HSE06 run on NiCu5Sn2 [Pmm2], on the lattice of AgCu5Sn2 finished: calculated Eg = 0.0 eV
PBEsol run on O6V2Zn [C2, #5], -3% uniaxial strain along [100], other dimensions held finished: mean nearest-neighbor separation = 1.733 Å, shortest Zn–neighbor distance in the first coordination shell = 1.903 Å